{"formula": "O18Sr17", "sg": "P-6m2, hexagonal", "xc": "r2SCAN meta-GGA", "ρ_calc [g cm⁻³]": 4.66, "decomposition energy (negative if stable) [meV atom⁻¹]": 143, "cohesive energy per atom [eV/atom]": 5.09}